Q: What does HSE give for Al3 As2 Ga2 Sb3 (space group R3m, rhombohedral) (at 1.5 GPa)?
A: The calculated direct gap E_g,dir is 1.145 eV.

Q: What does r²SCAN give for Br2 Cd1 Cl1 Rb1 (space group P21/m, monoclinic) (+1.5% biaxial strain in the (001) plane)?
A: The ε(0) is 8.7.